Computed values

Cd₅HgS₅Se (space group P3m1, no. 156) by vdW-DF2 => calculated bandgap energy 0.32 eV
ordered SrS₀.₅Se₀.₅ (space group P4/mmm, no. 123), (110) biaxial strain, ε = -1.5% by r²SCAN => volume 28.6 Å³/atom
GaB₄As₃PSb (space group P1, no. 1), -1.6% uniaxial deformation along [100] by r²SCAN => volume 15.5 Å³/atom
SrRhGa (space group P4/nmm) by PBEsol (remark: doubtful) => electron-phonon resistivity at 300 K 47.9 μΩ·cm